First-principles data

Compound & Space group & System & Method & Mean distance to the nearest neighbour [Å] & Shortest distance from Si to its first shell of neighbours [Å] & Longest distance from Si to its first shell of neighbours [Å] \\
\hline
RuCo2NiSi8 & R3m, no. 160 & +2% (10-10) biaxial strain, out-of-plane dimension fixed & PBE & 2.344 & 2.286 & 2.819 \\